Computed values

Crystal	Space group	Case	Functional	Remark	Result
Ca-doped tetragonal (P42/nmc) HfO2 with Ca on 6.25% of cation sites and compensating vacancies on 3.12% of O sites	-	ε_xx = ε_yy = +2% referred to the polar phase's (001) plane, this phase's own lowest-energy orientation, one SQS realization, Hf30Ca2O62	PBEsol	not checked against measurements; the tetragonal cell is distorted, and is tetragonal only on average	⟨ε_∞⟩ 4.96
Sm-doped tetragonal (P42/nmc) Hf0.5Zr0.5O2 with Sm on 18.8% of cation sites and compensating vacancies on 4.69% of O sites	-	relaxed lattice parameters and positions (zero stress), one Hf13Zr13Sm6O61 SQS, no configurational averaging	HSE06 on r²SCAN+rVV10 geometries	not checked against measurements; the polar phase is strongly distorted; a more distorted form of the stress-free polar phase is lower; the tetragonal cell is distorted, and is tetragonal only on average; nearer to cubic than to tetragonal; 4f levels left out	highest occupied electronic level measured from that of the polar Pca2_1 structure, with energies lined up at the anions 0.15 eV; CBM position referenced to the CBM of the polar Pca21 phase, using anion alignment 0.15 eV
a-Al2O3 with a surface OH coverage of 7.2 per nm²	-	reaction O-H* + MoCl5 → O-MoCl4* + HCl at a full inhibitor layer of acetylacetone (enol) (bound by Hacac + OH* → C5H7O2* + H2O; 3.6 per nm²), lateral cell area 1.11 nm², under 10 Pa of gas	transition-state theory on optB88-vdW//r²SCAN+rVV10	not checked against measurements; a surface atom is drawn up, over an unknown barrier; an unconfirmed saddle; one patch of a glass that a learned potential made; the adsorbed precursor is ionized, so this holds only at about one per cell; the slab has a lower form; with estimated vibrations	log10 of the net rate per site in s⁻¹ at 250 °C, ignoring competing reactions -11.1; log10 of the net rate per site in s⁻¹ at 400 °C, ignoring competing reactions -9.1; log10 of the net rate per site in s⁻¹ at 550 °C, ignoring competing reactions -7.9
tetragonal ZrO2 (P42/nmc)	-	on a (101) polar-phase template at +2% epitaxial strain, each phase in its own minimum-energy orientation	PBEsol	not checked against measurements	minimum pseudocubic lattice parameter 5.066 Å; length of the middle pseudocubic axis 5.152 Å; longest edge of the pseudocubic cell 5.208 Å
amorphous In-Ga mixed oxide with a molar In-to-Ga ratio of 3:1	-	O atom (neighbours Ga at 1.92 Å (which has 4 O), Ga at 1.92 Å (3 O), In at 2.39 Å (7 O), In at 2.44 Å (6 O); 3.07 Å from the defect) at an O vacancy (charge +1; the missing O was bonded to 2 In and 1 Ga; nearest metals Ga at 1.8 Å, In at 2.5 Å, In at 2.6 Å, Ga at 2.9 Å and In at 3.6 Å)	LAK on r²SCAN geometries	not checked against measurements; a learned potential made the glass; it may ionize in a larger cell; this form is never the stable one in HSE06	¹⁷O Fermi contact term -46.6 MHz; ¹⁷O hyperfine tensor eigenvalue closest to zero -36.3 MHz; principal value of A(¹⁷O) with the second-largest magnitude -36.4 MHz; ¹⁷O hyperfine principal value (largest in magnitude) -67.2 MHz
Ru(0001) with adsorbed CF2	-	-	optB88-vdW//rev-vdW-DF2	the same calculation in rev-vdW-DF2 missed its lab check	reaction energy to form it from the gases HF, CH4 and H2 1.91 eV
CH3C adsorbed on Al-terminated Al3Ti(110)	-	-	RPBE//rev-vdW-DF2	the same calculation in rev-vdW-DF2 missed its lab check	formation energy w.r.t. CH4(g) + H2(g) 2.59 eV
Cl transfer from adsorbed SiCl3OC(CH3)(CHC(CH3)(O)) to the Si-terminated (011) surface of MnP-type RhSi (lattice constants b < a < c) to form SiCl2OC(CH3)(CHC(CH3)(O))* and Cl*	-	-	optB88-vdW//rev-vdW-DF2	the same calculation in rev-vdW-DF2 missed its lab check	E_TS relative to the gas-phase reactant -1.42 eV
fcc Ir Σ11 (113)[1-10] symmetric tilt grain boundary containing N solute	-	one solute per 0.86 nm² of boundary area	PBEsol	only its sign in r2SCAN was checked against measurements	Rice-Wang strengthening energy per solute atom (positive = strengthening, negative = embrittling), solute left at its as-cleaved site -2.91 eV
amorphous In-Ga-Zn oxide (In:Ga:Zn = 1:4:1)	-	O atom (bonded to 3 Ga; 1.85 Å from the defect) at an O vacancy (charge +2; the missing O was bonded to 3 Ga; nearest metals Ga at 2.0 Å, Ga at 2.1 Å, Ga at 2.2 Å, Ga at 2.9 Å and Ga at 3.5 Å)	LAK on r²SCAN geometries	such values missed their lab check; a learned potential made the glass; includes a lasting rearrangement of the glass	¹⁷O quadrupole coupling constant (C_Q) 5.35 MHz
α-cristobalite SiO2(101) with 4.9 Q3 silanols per nm² before adsorption, after taking up 2.5 HCl per nm²	-	reaction HCl(g) → HCl(surface, split or whole), lateral cell area of 1.63 nm²	rev-vdW-DF2//r²SCAN+rVV10	not checked against measurements	mean energy change of the reaction on going from zero to this coverage -0.49 eV; ΔE_r averaged over the coverage interval starting at 1.2 nm⁻² and ending at this coverage -0.48 eV
one In atom on a free-standing 1H-WSe2 sheet with an O impurity on one Se site of the upper surface	-	-	rev-vdW-DF2 on r²SCAN+rVV10 geometries	not checked against measurements	through-sheet diffusion barrier from above, starting at the landing site 5.83 eV; penetration barrier from below, relative to the landing site 5.39 eV
transfer of the cyclopentadienyl ring from adsorbed CpAl(N(CH3)2)2 to the Al/Sc-terminated Al3Sc(111) surface to leave adsorbed Al(N(CH3)2)2	-	-	harmonic transition-state theory on r²SCAN+rVV10//rev-vdW-DF2	the same calculation in rev-vdW-DF2 missed its lab check on barriers	lg(k_fwd/s⁻¹) at 200 °C 11.0; lg(k_fwd/s⁻¹) at 300 °C 11.6; lg(k_fwd/s⁻¹) at 400 °C 11.9; log10 of the backward rate constant in site⁻¹ s⁻¹ at 300 °C and unit coverages 2.2; log10 of the reactive sticking coefficient at 300 °C 0.0
ZrO2 in the tetragonal P42/nmc phase with 6.25% titanium substitution on the cation sublattice	-	ε_xx = ε_yy = +1% referred to the polar phase's (111) plane, this phase's own lowest-energy orientation, one SQS realization, Zr30Ti2O64	r2SCAN	not checked against measurements	minimum pseudocubic lattice parameter 5.080 Å; length of the middle pseudocubic axis 5.095 Å; longest edge of the pseudocubic cell 5.255 Å
rhombohedral yttrium oxyfluoride	R-3m	point defect P_O	r²SCAN with HSE06 band edges	an unsure finite-size correction; the host's gap may be too narrow; this method missed its lab check	transition level ε(5+/3+) measured from the VBM 2.65 eV; transition level ε(5+/3+) measured down from the CBM 3.99 eV; transition level ε(3+/1+) measured from the VBM 2.95 eV; transition level ε(3+/1+) measured down from the CBM 3.69 eV
cubic Rh (rhodium)	Fm-3m	H atoms randomly occupying interstitial sites, c = 12.0/100 per lattice site	PBEsol	-	DOS at E_F 1.2 states/(eV atom)
beta-Si3N4	P63/m	Zn on Si's site, charge 0, spin 1, about Cs symmetry, nucleus: N with 3 Si at 1.73 to 1.76 Å, 2.84 Å from the atom with the most spin, mean of 2 alike	HSE06	-	principal component of A(¹⁴N) with the smallest absolute value 0.39 MHz; ¹⁴N principal hyperfine coupling constant (middle by magnitude) 0.44 MHz; largest-magnitude principal value of the ¹⁴N hyperfine tensor 6.94 MHz; core-polarization correction to the ¹⁴N Fermi-contact hyperfine coupling -2.08 MHz
F occupying the oxygen site in a-InGaZnO4	-	Fermi level at the conduction band edge, reference states ½F2 and ½O2, oxygen site with original nearest neighbors Zn (1.96 Å) and In (2.03, 2.08 Å)	HISS	a learned potential made the glass; not checked against measurements; one site in one model	formation energy of the defect in the +1 charge state -0.29 eV
m-HfO2(-111) surface without adsorbates	-	band of the Si-O stretch of O bonded to two Hf and Si (mixed with the skeletal bend at Si bonded to three C and O; one mode per cell) at the reacting site after the step SiMe3(NMe2) → SiMe3* + NMe2*, lateral cell size 1.3 nm²	r²SCAN+rVV10	the product may have lower forms	average length of the stretching bonds 1.659 Å; Cartesian IFC between the bonded atoms in the bond direction 20.9 eV/Å²; relative contribution of the named vibration to the band 52 %
amorphous In-Zn mixed oxide with a molar In-to-Zn ratio of 1:1	-	O atom (bonded to 2 In and 1 Zn; to 3 In and 1 Zn without the defect; 2.17 Å from the defect) at an O vacancy (charge +2; the missing O was bonded to 3 In and 1 Zn; nearest metals Zn at 2.1 Å, In at 2.4 Å, In at 2.6 Å, In at 2.7 Å and Zn at 2.8 Å)	r2SCAN	such values missed their lab check; a learned potential made the glass	¹⁷O quadrupole coupling constant (C_Q) 5.51 MHz; EFG asymmetry parameter η 0.58
Li2AuGe	F-43m	-	r²SCAN + Boltzmann transport with electron-phonon scattering	this method missed its lab check	resistivity due to electron-phonon scattering at 295 K 12.7 uOhm cm; EMFP at 295 K (ρλ product / phonon-limited resistivity) 8.64 nm
gas-phase reaction GeCl2(OMe2) → GeCl2 + Me2O	-	-	a collision-limit estimate on CCSD(T)//PBE0-D3(BJ)	not checked against measurements	log₁₀ of the upper-bound high-pressure-limit rate coefficient in s⁻¹ at 200 °C 10.5; log₁₀ of the upper-bound high-pressure-limit rate coefficient in s⁻¹ at 300 °C 11.7; log₁₀ of the upper-bound high-pressure-limit rate coefficient in s⁻¹ at 400 °C 12.5
gas-phase dissociative electron attachment e⁻ + Hf(NMe2)(OH)2 → Hf(NMe2)(OH) + OH⁻	-	-	ωB97M-V//ωB97X-D3(BJ)	not checked against measurements	0 K thermochemical threshold energy 3.70 eV
cubic CoSi2 (cobalt disilicide)	Fm-3m	point defect W_Si, rich limits from the elemental reference phases or the onset of spontaneous vacancy formation, neglecting secondary compound phases	optB86b-vdW on r²SCAN geometries	not checked against measurements	defect formation energy of dissolved W, Co-rich chemical potentials, bulk W reference 0.25 eV; defect formation energy of dissolved W, Si-rich chemical potentials, bulk W reference 0.93 eV